Y2ZrIr4Ga3 in P-4m2 by r2SCAN -> R(450 nm) 51 %, R(550 nm) 46 %, R(633 nm) 47 %, R(650 nm) 47 %
ThAl2 in Fd-3m by r2SCAN -> R(450 nm) 63 %, R(550 nm) 68 %, R(633 nm) 68 %, R(650 nm) 68 %